Calculated properties

According to HSE06 ΔSCF on r2SCAN+rVV10 geometries, a surface Al atom (bonded to 3 N, and to F of the adsorbate; 0.2 Å below the adsorbate-free surface's top heavy atom; one of 2 alike) beside intact adsorbed hexafluoroacetylacetone (enol) on clean AlN(10-10) (θ = 1.08 nm⁻²) (remark: its lab check passed, but had no case like this; at best metastable, as a reacted form is lower) has a ΔBE(Al 2p3/2) vs. the substrate peak of 0.84 eV.